Calculated properties

low-density amorphous structure of InGaZnO₄ at 5.24 grams per cubic centimetre, O atom (bonded to 1 In, 1 Ga and 1 Zn; 3.94 Å from the defect) at an O vacancy (charge +2; the missing O was bonded to 1 In and 2 Zn; nearest metals Zn at 2.2 Å, In at 2.4 Å, Zn at 3.0 Å, Ga at 3.1 Å and Ga at 3.2 Å) / HSE06 on r2SCAN geometries (remark: such values missed their lab check; a learned potential made the glass) / C_Q(¹⁷O) 4.44 MHz